GePBr (P6<sub>3</sub>mc); rev-vdW-DF2; softest optical mode frequency at q = 0 (negative if unstable): -64.61 1/cm